| Crystal | Symmetry | Functional | Result |
|---|---|---|---|
| Au2PtSc | I4/mmm | r²SCAN | Bader volume averaged over Sc sites 9.8 Å3; Bader volume averaged over Pt sites 20.3 Å3; Bader volume averaged over Au sites 19.1 Å3 |
| NiCo2Cr | R-3m | r²SCAN | Cr 3d contribution to N(EF) in states per eV per Cr atom 0.64; Co 3d contribution to N(EF) in states per eV per Co atom 0.83; Ni 3d contribution to N(EF) in states per eV per Ni atom 0.83 |